Compound & Symmetry & observed & Theory & E$_{form}$ [eV per atom] \\
\hline
orthorhombic Mn-Ni-Zn compound MnNiZn & Cmcm, #63 & - & r2SCAN & -0.18 \\
rhombohedral C$_{3}$SiTi$_{4}$ & R-3m, #166 & - & r2SCAN & -0.93 \\
tetragonal Ac-Mg-Cd compound AcMg$_{2}$Cd$_{4}$ & I4/mmm, #139 & - & r2SCAN & -0.26 \\
WSeS & P-3m1 & - & r²SCAN+D4 & -0.76 \\
hexagonal cesium hafnium bismuth antimonide (CsHf$_{3}$Bi$_{4}$Sb) & P6/mmm, #191 & - & r2SCAN & -0.39 \\
tetragonal lithium iron fluoride (Li$_{2}$FeF$_{4}$) & I4/mmm, #139 & - & r²SCAN+U & -2.84 \\
orthorhombic barium lead fluoride (BaPb$_{2}$F$_{6}$) & Immm, #71 & - & r²SCAN+rVV10 & -3.13 \\
PbSc$_2$N & #194 & - & PBEsol & -1.31 \\
orthorhombic AgGe$_{2}$P$_{3}$ & Cmc2$_{1}$, #36 & - & r2SCAN & 0.08 \\
orthorhombic titanium molybdenum nitride (Ti$_{4}$MoN$_{3}$) & Cmcm, #63 & - & r2SCAN & -1.47 \\
hexagonal ZrBr$_{2}$ (zirconium dibromide) & P6$_{3}$/mmc, #194 & ZrBr2 (phase not stated): formation enthalpy = -410 kJ/mol, or -1.42 eV/atom & HSE06+D3 & -1.49 \\
Er2Mo2O7 & P1 & - & r²SCAN+U & -2.94 \\
orthorhombic AlCNSi & Pmn2$_{1}$, #31 & - & r2SCAN & -0.91 \\
Hf7TiO16 & F-43m & - & PBEsol & -3.46 \\
orthorhombic chromium iron boride (CrFeB$_{8}$) & P2$_{1}$2$_{1}$2, #18 & - & r2SCAN & -0.18 \\
tetragonal Li-Ti-Nb-Pd compound LiTiNbPd & P4/nmm, #129 & - & r2SCAN & -0.31 \\
triclinic mercury molybdenum oxide (Hg$_{8}$Mo$_{3}$O$_{13}$) & P-1, #2 & - & r²SCAN+rVV10 & -1.24 \\
orthorhombic lanthanum bismuth oxide (La$_{2}$BiO$_{2}$) & Ibam, #72 & - & r²SCAN+rVV10 & -2.98 \\
tetragonal AgAs$_{2}$S$_{6}$TlZn$_{2}$ & I-42m, #121 & - & r2SCAN & -0.45 \\
orthorhombic potassium cobalt oxide (K$_{2}$Co$_{2}$O$_{5}$) & Cmce, #64 & - & r²SCAN+U+rVV10 & -1.16 \\
monoclinic CaGeLi$_{2}$SnTe$_{4}$ & Cm, #8 & - & r²SCANh & -0.86 \\
triclinic BF$_{6}$P & P1, #1 & - & r²SCAN+rVV10 & -2.75 \\
tetragonal BaCu$_{2}$SiTe$_{4}$ & I-42m, #121 & - & r²SCAN+rVV10 & -0.52 \\
orthorhombic yttrium technetium silicide (YTc$_{2}$Si) & Cmcm, #63 & - & r²SCAN+rVV10 & -0.60 \\